We ran r2SCAN+rVV10 on the reaction 2 N(surface) + 3/2 O2(g) → 3 O(surface) + N2(g) on initially bare GaN(10-10), after replacing 2 N by 3 O at 6.1 places per nm² (0.99 nm² cell) (remark: not checked against measurements) and found that its mean ΔE_rxn from zero up to this coverage is -8.40 eV.